DFT results

We ran optB88-vdW//r²SCAN+rVV10 on MoCl5 adsorbed on hydroxylated monoclinic HfO2(-111), with 2.3 terminal OH and 2.3 bridging OH per nm² (1.31 nm² cell) (remark: not checked against measurements; includes a rearrangement of the surface) and found that its molecular adsorption energy (negative if bound) is -3.01 eV. When tricarbonyl(trimethylenemethane)ruthenium adsorbed on a full inhibitor layer of 3-hexyne (bound by hexyne + H* → C6H11*; 3.1 per nm²) on TiN(111), with a full layer of O in the places of the next N, and H on one O in three (1.62 nm² cell) is calculated with r²SCAN+rVV10 (remark: not checked against measurements), the molecular adsorption energy (negative if bound) is -0.44 eV. We ran HSE06-D3(BJ)//r²SCAN+rVV10 on bis(cyclopentadienyl)nickel adsorbed on a full inhibitor layer of (dimethylamino)trimethylsilane (bound by SiMe3(NMe2) + H* → SiC3H9* + C2H7N; 2.8 per nm²) on OH-terminated amorphous SiO2 (4.1 OH nm⁻²) (1.45 nm² of surface per supercell) (remark: not checked against measurements; one patch of a glass that a learned potential made; the slab has a lower form) and found that its molecular adsorption energy (negative if bound) is -0.58 eV. When H2 adsorbed on a full inhibitor layer of benzenethiol (bound by PhSH → C6H5S* + ½ H2; 2.0 per nm²) on bare W(110) (1.48 nm² cell) is calculated with rev-vdW-DF2//r²SCAN+rVV10 (remark: r2SCAN+rVV10 missed its lab check on layers' densities and losses), the molecular adsorption energy (negative if bound) is -0.06 eV. We ran r²SCAN+rVV10 on RuO4 adsorbed on a full inhibitor layer of 1-octanethiol (bound by OctSH → C8H17S* + ½ H2; 5.7 per nm²), less one molecule per cell, on clean (0001) facet of Ru (1.57 nm² of surface per supercell) (remark: not checked against measurements; the reference layer relaxed to a lower form) and found that its molecular adsorption energy (negative if bound) is -4.20 eV. When (cyclopentadienyl)indium adsorbed on a full inhibitor layer of aniline (bound by aniline + OH* → C6H6N* + H2O; 4.5 per nm²) on OH-terminated amorphous Al2O3 (7.2 OH nm⁻²) (1.11 nm² of surface per supercell) is calculated with rev-vdW-DF2//r²SCAN+rVV10 (remark: not checked against measurements; one patch of a glass that a learned potential made; the slab has a lower form), the molecular adsorption energy (negative if bound) is -0.30 eV. When Si(NCO)4 adsorbed on a full inhibitor layer of aniline (bound by aniline → C6H6N* + ½ H2; 5.4 per nm²), less one molecule per cell, on clean (111) facet of Cu (1.48 nm² of surface per supercell) is calculated with rev-vdW-DF2//r²SCAN+rVV10 (remark: not checked against measurements), the molecular adsorption energy (negative if bound) is -0.41 eV.